Formula; Space group; Case; Method; Smallest-magnitude principal value of the ¹⁴N hyperfine tensor [MHz]; ¹⁴N principal hyperfine coupling constant (middle by magnitude) [MHz]; A(¹⁴N) principal value (largest in magnitude) [MHz]; Core-polarization contribution to the ¹⁴N isotropic hyperfine coupling constant [MHz]
beta-Si3N4; P63/m; Cr atom occupying a Si lattice site, charge +1, spin 1/2, about Cs symmetry, nucleus: N with 2 Si at 1.76 Å and 1 Cr at 1.79 Å, 1.79 Å from the atom with the most spin; HSE06; 1.72; -7.47; -8.96; -1.37